Simulation summary

| formula | symmetry | functional | energy of formation [eV per atom] |
|---|---|---|---|
| MgCdZn₂S₄ | I4̄2m | DFT-r2SCAN | -1.09 |